Computed values

Compound; Symmetry; Case; Theory; Result
patrónite (vanadium tetrasulphide); -; T = 300 K; r2SCAN+rVV10; "heat-carrier mean free path (median) 37 nm; median group speed of heat-conducting phonon modes 3.4 km s⁻¹; median lifetime of the phonons responsible for heat conduction 10 ps"
vacancy-ordered double perovskite Cs2TcCl6; Fm-3m; at 300 K; r2SCAN+rVV10; "cubic anharmonicity of the forces at classical thermal amplitudes as a percentage of the harmonic term 22; Γ_4ph as a percentage of Γ_total for heat-carrying phonons 15; percentage contribution of tunneling to thermal conductivity 10"